Computed values

[PBE+D3(BJ)] ZrTiS₂Se₂ [Pm, #6]: ΔEf = -1.38 eV per atom
[DFT (LDA)] ordered Ga₀.₅Al₀.₅N [P3m1, #156], P3m1 ordering, 17% unlike pairs (remark: doubtful: it includes the strain energy of another functional's geometry): ΔEf = -1.19 eV per atom